orthorhombic Al3Ga4ZnCa2 (C222), Ga-site In (site 2 of 3), on 1 of 12 sublattice sites by HSE06 => DOS within ~0.4 eV of EF 0.193 states/eV per atom